r2SCANh run on GeWO4 in Pna2_1 finished: calculated minimum direct band gap = 2.17 eV, calculated band gap with SOC = 2.09 eV, density = 6.76 g/cm³
HSE06 run on BaCoN in Pnma finished: calculated minimum direct band gap = 0.70 eV
HSE06 run on InMoS3 in P312 finished: calculated minimum direct band gap = 1.67 eV
HSE06 run on CsMgF3 in P63/mmc finished: calculated minimum direct band gap = 8.74 eV, density = 3.87 g/cm³, formation energy with respect to competing phases = 14 meV per atom
HSE06 run on Li2CuVSe2S2 in Pmm2 finished: calculated minimum direct band gap = 2.43 eV
HSE06 run on NaSbSe2 in R-3m finished: calculated minimum direct band gap = 1.38 eV, calculated band gap with SOC = 1.07 eV [experiment: NaSbSe2 (Fm-3m): band gap = 1.3 eV (298 K, approximate)]
r2SCAN+rVV10 run on LiLa3Y3Al3Se14 in P1 finished: calculated minimum direct band gap = 1.93 eV
r2SCAN0 run on Rb3ReO5 in P-42_1m finished: calculated minimum direct band gap = 5.08 eV, density = 5.09 g/cm³, formation energy with respect to competing phases = 8 meV per atom
HSE06 run on CeTa3Se6 in P6_322 finished: calculated minimum direct band gap = 0.91 eV
HSE06 run on YScTe2Se2 in P2_1/c finished: calculated minimum direct band gap = 1.01 eV
HSE06 run on α-arsenic(III) telluride finished: calculated minimum direct band gap = 0.79 eV [experiment: band gap = 1.0 eV (298 K)]
HSE06 run on BaCaTaN3 in P2_1/c finished: calculated minimum direct band gap = 3.40 eV